the reaction star-C4* → CCC* + C* on Ir(211), star-C4: three bare carbon atoms around a fourth
functional: rev-vdW-DF2
remark: this method missed its lab check; the surface itself rearranges
barrier height from the adsorbed reactant to the transition state: 0.77 eV

Co(NO)* → Co* + NO* step on aluminum/cobalt-terminated CoAl(110)
functional: r2SCAN+rVV10//rev-vdW-DF2
remark: the same calculation in rev-vdW-DF2 missed its lab check; the energy of spin polarization is rev-vdW-DF2's; the saddle has no imaginary mode on a rigid slab; may be too high, as its change with spin is borrowed; an earlier saddle may be higher; the slab's lower magnetic state isn't used
barrier height from the adsorbed reactant to the transition state: 0.25 eV

detachment of a C atom from a C6* chain to give CCCCC* + C* on CoSi₂(111) with Si termination, chain-C6: a chain of bare carbon atoms
functional: r2SCAN+rVV10//rev-vdW-DF2
remark: the same calculation in rev-vdW-DF2 missed its lab check; the surface itself rearranges
barrier height from the adsorbed reactant to the transition state: 1.38 eV

the reaction PF* → F* + P* on Si-terminated MnP-type RhSi(011) (axes b < a < c)
functional: RPBE//rev-vdW-DF2
barrier height from the adsorbed reactant to the transition state: 0.49 eV

splitting of adsorbed H₂ into 2 adsorbed hydrogen atoms on the rhodium (111) surface carrying 9.9 CO species per square nanometer, 1.01 nm² surface supercell
functional: rev-vdW-DF2
remark: this method missed its lab check on clean surfaces' barriers
barrier height from the adsorbed reactant to the transition state: 0.08 eV
E_a of the reverse step, with the products adsorbed apart as the reference: 0.50 eV
saddle-point energy with respect to the gaseous reactant: -0.06 eV
change in transition-state energy from the clean surface, with both energies relative to the gas: 0.38 eV

reaction Ni(CH2CHCH)(Cp)* → Ni(Cp)* + CH2CHCH* on Ni-terminated δ-Ni2Si(100) (axes b < a < c)
functional: RPBE//rev-vdW-DF2
barrier height from the adsorbed reactant to the transition state: 0.35 eV

CHCC(a) → CCC(a) + H(a) on the Mo(111) facet
functional: RPBE//rev-vdW-DF2
barrier height from the adsorbed reactant to the transition state: 1.38 eV

elementary step CH₂C* → CH₂* + C* on Al₃Ti(110) with Al termination
functional: rev-vdW-DF2
remark: this method missed its lab check; the saddle has no imaginary mode on a rigid slab
barrier height from the adsorbed reactant to the transition state: 1.50 eV

elementary step *AlH → *Al + *H on Cu(111)
functional: r2SCAN+rVV10//rev-vdW-DF2
remark: the same calculation in rev-vdW-DF2 missed its lab check
barrier height from the adsorbed reactant to the transition state: 0.56 eV

RuCl₂(CO)₂* → RuCl₂(CO)* + CO* on Ru(0001) precovered with 5.9 Cl atoms/nm², 1.02 nm² surface supercell
functional: r2SCAN+rVV10//rev-vdW-DF2
remark: the same calculation in rev-vdW-DF2 missed its lab check on clean surfaces' barriers; the barrier may be too high, as the path starts above the reactants' lowest state; the saddle has no imaginary mode on a rigid slab; the barrier may be too low, as DFT didn't follow the whole path; an earlier saddle may be higher
barrier height from the adsorbed reactant to the transition state: 1.18 eV
change in transition-state energy from the clean surface, with both energies relative to the gas: 3.28 eV

Ti(NH₃)I(a) → Ti(NH₂)I(a) + H(a) on TiN(100)-N/Ti
functional: r2SCAN+rVV10//rev-vdW-DF2
remark: the same calculation in rev-vdW-DF2 missed its lab check
barrier height from the adsorbed reactant to the transition state: 0.54 eV

reaction CuCl* → Cu* + Cl* on Al-terminated θ-CuAl2(001) precovered with 15.7 Al per nm², 1.46 nm² surface supercell
functional: optB88-vdW//rev-vdW-DF2
remark: the same calculation in rev-vdW-DF2 missed its lab check on clean surfaces' barriers; the surface itself rearranges; an adsorbed state may be short-lived; it may split as it lands
barrier height from the adsorbed reactant to the transition state: 0.07 eV

the reaction CH3CHCHC* → CH2CHCHC* + H* on Si-terminated Mo3Si(110)
functional: optB88-vdW//rev-vdW-DF2
remark: the same calculation in rev-vdW-DF2 missed its lab check
barrier height from the adsorbed reactant to the transition state: 1.24 eV

the reaction C2H6* → C2H5* + H* on Al/Sc-terminated Al3Sc(111)
functional: rev-vdW-DF2
remark: this method missed its lab check
barrier height from the adsorbed reactant to the transition state: 1.32 eV
saddle-point energy with respect to the gaseous reactant: 1.02 eV

TaNI₂* + HI* formation from Ta(HI)NI₂* on the (101̄1) plane of ε-TaN with a terminating N layer
functional: optB88-vdW//rev-vdW-DF2
remark: the same calculation in rev-vdW-DF2 missed its lab check; the saddle is mainly another motion than the bond's breaking; further bonds break past the saddle
barrier height from the adsorbed reactant to the transition state: 0.33 eV

SiCl₂CH₃(a) → SiClCH₃(a) + Cl(a) on the W(110) facet
functional: rev-vdW-DF2
remark: this method missed its lab check; further bonds break past the saddle
barrier height from the adsorbed reactant to the transition state: 0.05 eV